Compound  Case  Functional  Result
tantalum disulfide (TaS2)  isolated sheet, two layers, turned 180°, S over Ta  LDA (VWN)  density of states within about 0.2 eV of the Fermi level 0.791 states/eV per atom
Mn2SSe2  sheet, two layers, turned 180°, Se over S  LDA  density of states within about 0.2 eV of the Fermi level 0.826 states/eV per atom; spin polarisation near the Fermi level 13.61 %; largest spin moment on one atom 3.000 μB; binding energy of the two layers 0.342 J/m²
MnSeTe  isolated sheet, two layers, parallel, Se over Se  LDA  density of states within about 0.2 eV of the Fermi level 0.636 states/eV per atom; spin polarisation near the Fermi level -14.15 %; largest spin moment on one atom 2.922 μB
SnGeTe2  sheet, two layers, parallel, Sn over a deeper Te  mTASK  density of states within about 0.2 eV of the Fermi level 0.166 states/eV per atom